First-principles data

Calculations on a Ga vacancy with added 3 H near the interface of amorphous SiO2 on amorphous InGaZnO4 (model 2) (2.4 Å into the amorphous InGaZnO4 from interface 1) with DFT-r2SCAN (remark: one site in one model; includes a wider rearrangement of the stack; an unsure charge correction; not checked against measurements) yield a binding energy (positive if bound) relative to 3 separate atoms of interstitial H 5.0 Å into the amorphous InGaZnO4, Fermi level at the VBM of amorphous InGaZnO4 of -0.15 eV.